DFT results

BeSrF4 (No. 14) by DFT (r2SCAN) -> n(F 2p) per atom summed over filled states 5.7, occupied F 2p band center relative to the valence band maximum -1.39 eV
ZnPtRh6 (No. 12) by DFT (r2SCAN) -> n(Rh 4d) per atom summed over filled states 8.2, centroid of the occupied Rh 4d PDOS (EF = 0) -2.88 eV, n(Pt 5d) per atom summed over filled states 8.8, centroid of the occupied Pt 5d PDOS (EF = 0) -3.97 eV, n(Zn 3d) per atom summed over filled states 10, centroid of the occupied Zn 3d PDOS (EF = 0) -7.15 eV
Al2GaPd8 (No. 12) by DFT (r2SCAN) -> n(Pd 4d) per atom summed over filled states 9.4, centroid of the occupied Pd 4d PDOS (EF = 0) -3.00 eV, n(Ga 4s) per atom summed over filled states 1.2, centroid of the occupied Ga 4s PDOS (EF = 0) -6.92 eV, n(Ga 4p) per atom summed over filled states 2.0, centroid of the occupied Ga 4p PDOS (EF = 0) -3.68 eV
C20H12CuN2O4 (No. 15) by r2SCAN+rVV10 -> n(C 2p) per atom summed over filled states 2.6, occupied C 2p band center relative to the valence band maximum -5.39 eV, n(O 2p) per atom summed over filled states 4.7, occupied O 2p band center relative to the valence band maximum -3.38 eV
1T''-VTe2 by r2SCAN+rVV10 -> n(V 3d) per atom summed over filled states 3.9, centroid of the occupied V 3d PDOS (EF = 0) -1.56 eV, n(Te 5s) per atom summed over filled states 1.9, centroid of the occupied Te 5s PDOS (EF = 0) -11.03 eV, n(Te 5p) per atom summed over filled states 4.3, centroid of the occupied Te 5p PDOS (EF = 0) -2.68 eV
NaSb(CO3)(SO4) (P21) by DFT (r2SCAN) -> n(S 3p) per atom summed over filled states 1.2, occupied S 3p band center relative to the valence band maximum -6.66 eV, n(O 2p) per atom summed over filled states 4.8, occupied O 2p band center relative to the valence band maximum -3.27 eV
PbCdEu (No. 186) by DFT (r2SCAN) -> n(Eu 5d) per atom summed over filled states 1.7, centroid of the occupied Eu 5d PDOS (EF = 0) -2.85 eV, n(Eu 4f) per atom summed over filled states 6.9, centroid of the occupied Eu 4f PDOS (EF = 0) -0.42 eV, n(Cd 4d) per atom summed over filled states 9.9, centroid of the occupied Cd 4d PDOS (EF = 0) -9.44 eV
C13H10N2O4 (No. 4) by r2SCAN+rVV10 -> n(N 2p) per atom summed over filled states 2.8, occupied N 2p band center relative to the valence band maximum -6.61 eV
MoCrB2 (I-4m2) by DFT (r2SCAN) -> n(Mo 4d) per atom summed over filled states 5.1, centroid of the occupied Mo 4d PDOS (EF = 0) -3.84 eV, n(Cr 3d) per atom summed over filled states 5.1, centroid of the occupied Cr 3d PDOS (EF = 0) -2.65 eV, n(B 2p) per atom summed over filled states 2.5, centroid of the occupied B 2p PDOS (EF = 0) -5.23 eV
Ba2Rh4Sn3Sb (P-4m2) by DFT (r2SCAN) -> n(Ba 5p) per atom summed over filled states 6.0, centroid of the occupied Ba 5p PDOS (EF = 0) -13.32 eV, n(Rh 4d) per atom summed over filled states 8.6, centroid of the occupied Rh 4d PDOS (EF = 0) -2.25 eV, n(Sn 5s) per atom summed over filled states 1.5, centroid of the occupied Sn 5s PDOS (EF = 0) -7.65 eV
Pd3NiTiZrHfAs4 (No. 6) by DFT (r2SCAN) -> n(Hf 5d) per atom summed over filled states 3.1, centroid of the occupied Hf 5d PDOS (EF = 0) -3.20 eV, n(Zr 4d) per atom summed over filled states 3.0, centroid of the occupied Zr 4d PDOS (EF = 0) -2.96 eV, n(Ti 3d) per atom summed over filled states 2.9, centroid of the occupied Ti 3d PDOS (EF = 0) -2.27 eV
delafossite CuInO2 (R-3m) by DFT (r2SCAN) -> n(Cu 3d) per atom summed over filled states 9.6, occupied Cu 3d band center relative to the valence band maximum -1.18 eV, n(In 5s) per atom summed over filled states 0.6, occupied In 5s band center relative to the valence band maximum -6.62 eV, n(In 5p) per atom summed over filled states 0.8, occupied In 5p band center relative to the valence band maximum -4.80 eV
BaRhIrB2 (I-4m2) by DFT (r2SCAN) -> n(B 2p) per atom summed over filled states 2.5, centroid of the occupied B 2p PDOS (EF = 0) -3.89 eV
Rh2CoRb2S4 (No. 69) by DFT (r2SCAN) -> n(Rb 4p) per atom summed over filled states 6.0, occupied Rb 4p band center relative to the valence band maximum -11.52 eV, n(Co 3d) per atom summed over filled states 7.6, occupied Co 3d band center relative to the valence band maximum -2.23 eV, n(Rh 4d) per atom summed over filled states 8.0, occupied Rh 4d band center relative to the valence band maximum -2.36 eV
ZnTi6Te2 (No. 189) by DFT (r2SCAN) -> n(Ti 3d) per atom summed over filled states 3.1, centroid of the occupied Ti 3d PDOS (EF = 0) -1.56 eV, n(Zn 3d) per atom summed over filled states 9.9, centroid of the occupied Zn 3d PDOS (EF = 0) -7.51 eV, n(Te 5s) per atom summed over filled states 1.6, centroid of the occupied Te 5s PDOS (EF = 0) -13.45 eV
Pd8V2Ge (No. 71) by DFT (r2SCAN) -> n(V 3d) per atom summed over filled states 3.7, centroid of the occupied V 3d PDOS (EF = 0) -1.99 eV, n(Pd 4d) per atom summed over filled states 9.3, centroid of the occupied Pd 4d PDOS (EF = 0) -3.27 eV, n(Ge 4s) per atom summed over filled states 1.4, centroid of the occupied Ge 4s PDOS (EF = 0) -9.72 eV
Pa2CaBa3N6 (No. 12) by DFT (r2SCAN) -> n(N 2p) per atom summed over filled states 4.2, occupied N 2p band center relative to the valence band maximum -1.71 eV
Rb2LiNp2S6 (C2/m) by r2SCAN+rVV10 -> n(Rb 4p) per atom summed over filled states 6.0, occupied Rb 4p band center relative to the valence band maximum -10.70 eV, n(Np 6d) per atom summed over filled states 2.5, n(Np 5f) per atom summed over filled states 3.9, occupied Np 5f band center relative to the valence band maximum -1.06 eV, n(S 3p) per atom summed over filled states 4.6
RuK2OF4 (No. 55) by DFT (r2SCAN) -> n(K 3p) per atom summed over filled states 6.0, occupied K 3p band center relative to the valence band maximum -12.82 eV, n(Ru 4d) per atom summed over filled states 5.8, occupied Ru 4d band center relative to the valence band maximum -3.25 eV, n(O 2p) per atom summed over filled states 4.8, occupied O 2p band center relative to the valence band maximum -4.58 eV
Ba7I2Cl12 (No. 174) by r2SCAN+rVV10 -> n(Ba 5p) per atom summed over filled states 6.0, occupied Ba 5p band center relative to the valence band maximum -10.96 eV, n(I 5p) per atom summed over filled states 5.7, occupied I 5p band center relative to the valence band maximum -0.40 eV, n(Cl 3p) per atom summed over filled states 5.8, occupied Cl 3p band center relative to the valence band maximum -1.60 eV
Cu3Pt4Ge (No. 139) by DFT (r2SCAN) -> n(Ge 4p) per atom summed over filled states 2.8, centroid of the occupied Ge 4p PDOS (EF = 0) -5.43 eV
ordered Sc3.5In1.5N (No. 65) by DFT (r2SCAN) -> n(N 2p) per atom summed over filled states 4.2, centroid of the occupied N 2p PDOS (EF = 0) -4.45 eV
GeP2 (No. 55) by r2SCAN+rVV10 -> n(Ge 4s) per atom summed over filled states 1.3, occupied Ge 4s band center relative to the valence band maximum -9.46 eV, n(Ge 4p) per atom summed over filled states 2.5, n(P 3p) per atom summed over filled states 3.4, occupied P 3p band center relative to the valence band maximum -3.41 eV
GdAl2 (Fd-3m) by DFT (r2SCAN) -> n(Gd 5d) per atom summed over filled states 2.3, centroid of the occupied Gd 5d PDOS (EF = 0) -1.99 eV, n(Gd 4f) per atom summed over filled states 7.0, centroid of the occupied Gd 4f PDOS (EF = 0) -5.23 eV, n(Al 3p) per atom summed over filled states 2.2, centroid of the occupied Al 3p PDOS (EF = 0) -3.14 eV